Computed values

Task: estimate the r²SCAN shifted to the HSE06 gap result for Na2TlSbF6 in R3.
Answer: n⊥c (λ = 589 nm) 1.68 and refractive index at 589 nm for light polarized along c 1.64

Q: What does r²SCAN+rVV10 shifted to the HSE06 gap give for BaSeS3 in #62?
A: The calculated absorption onset energy minus bandgap is 0.29 eV, the lowest photon energy with direct absorption coefficient α_dir ≥ 10 μm⁻¹ is 3.13 eV, the direct optical absorption coefficient α at λ = 589 nm is 0.00 per μm and the ideal solar cell efficiency for a 0.5 μm thick absorber with direct absorption only is 9.8 %.

Q: What does r²SCAN+U+rVV10 shifted to the HSE06 gap give for In3CrCl6 in R-3c?
A: The refractive index n (λ → ∞) is 2.21, the high-frequency dielectric constant ε∞ is 4.87, the 589 nm refractive index is 2.49, the long-wavelength birefringence is 0.062, the birefringence Δn at 589 nm is 0.068 and the lowest photon energy with direct absorption coefficient α_dir ≥ 1 μm⁻¹ is 2.38 eV.

Task: estimate the r²SCAN+rVV10 result for Fr2Rb2CdSb2 in #166.
Answer: hole effective mass mh* in the (001) plane 1.4 mₑ and hole mass parallel to the c-axis 1.1 mₑ

Task: estimate the DFT-r2SCAN result for Tm(SO4)(OH) in #14.
Answer: electron effective mass in a direction tilted 9 degrees from the a axis 0.82 mₑ, electron effective mass in a direction tilted 9 degrees from the perpendicular to the ab plane 0.97 mₑ and electron effective mass along [010] 1.3 mₑ

Q: What does DFT-r2SCAN give for HfRuGa2 in P21/m?
A: The average imaginary part of the interband relative permittivity (800–2500 nm) is 31.

Q: What does DFT-r2SCAN give for Hf2ZrNi4As4 in #6?
A: The 4s orbital population per As atom (occupied states) is 1.5, the occupied As 4s band center relative to the Fermi level is -12.32 eV, the 4p orbital population per As atom (occupied states) is 3.8 and the occupied As 4p band center relative to the Fermi level is -4.53 eV.

Task: estimate the DFT-r2SCAN result for Sr3Mn4Ge4 in #217.
Answer: shear modulus G 35.0 GPa, E 85.8 GPa, Poisson's ratio (μ) 0.23, density 5.16 g/cc, inverse volume compressibility 52.0 GPa and universal anisotropy index (5G_V/GR + KV/KR − 6) 0.36